{"compound": "the aqueous cleavage of the Ge-Si bond of Ge(SiH3)(OH)2-SiH3 (a cluster model of SiGe) by water", "system": "no further explicit waters, etchant at 1 mol/L, direct path with no adduct", "method": "ωB97M-V/SMD//B3LYP-D4", "remark": "this method missed its lab check; ωB97M-V's barriers for Ge and SiGe are far above those from measured etch rates", "ΔG‡ at 25 °C (maximum rise in G from the reactants or any prior minimum) [kJ/mol]": 180.3, "log10 of the reaction rate per bond in 1/s from the Eyring equation for pure water at 25 °C": -18.8}
{"compound": "gas-phase protolysis Pt(MeCp)(CH3)3 + HBr → Pt(MeCp)(CH3)2Br + CH4", "method": "transition-state theory with Eckart tunneling on ωB97M-V//ωB97X-D3(BJ)", "remark": "this method missed its lab check on rates", "log10 of the high-pressure-limit rate constant (cm³ molecule⁻¹ s⁻¹) at 100 °C": -27.0, "log10 of the high-pressure-limit rate constant (cm³ molecule⁻¹ s⁻¹) at 200 °C": -24.2, "log10 of the high-pressure-limit rate constant (cm³ molecule⁻¹ s⁻¹) at 300 °C": -22.4, "log10 of the high-pressure-limit rate constant (cm³ molecule⁻¹ s⁻¹) at 400 °C": -21.1}